Calculated properties

compound; symmetry; system; theory; remark; E_surf [J m⁻²]
orthorhombic CoB; Pnma, no. 62; (001) surface, film thickness 5.8 Å; MACE-MPA-0 (machine-learned potential); -; 2.54
hexagonal Sr₃GaN₃; P6₃/m, no. 176; (0001) surface, film thickness 10.7 Å; DFT (PBE); doubtful: it includes the strain energy of another functional's geometry; 0.47
tetragonal YCo₂Ge₂; I4/mmm, no. 139; (100) surface, film thickness 5.9 Å; DFT (PBEsol); -; 2.06
Ga3Al2P4As; Cm; (010) surface, 3.9 Å film; MACE-MPA-0 (machine-learned potential); -; 0.67